La2CuAl6Si4 in R-3m | DFT-r2SCAN | interband ε_2 averaged over 800–2500 nm 18
HfNiPt in P4/nmm | DFT-r2SCAN | interband ε_2 averaged over 800–2500 nm 43